Calculations on monoclinic Zr6C3N in #5 with r²SCAN yield a mean density of states in a window of roughly ±0.2 eV centred on E_F of 0.438 states/eV per atom.